Task: estimate the r2SCAN result for a neutral S vacancy (next to 1 Cd and 3 Zn) in CdZn2S3 in Imm2 (30-atom cell).
Answer: average nearest-neighbor outward relaxation at the defect site -0.196 Å and maximum change in position of a host atom 0.882 Å